DFT-PBEsol predicts that Ni₂CuAl₃ (Pm) (-0.75% biaxial strain in the (100) plane) has a volume of 12.5 Å³/atom. PBE+U gives Ir₂Mn₄O₉ (P3̄c1) a volume of 11.4 Å³/atom.